DFT (PBE) run on Pt2CoNiSi4 in Pm finished: mean atomic volume = 14 Å³ per atom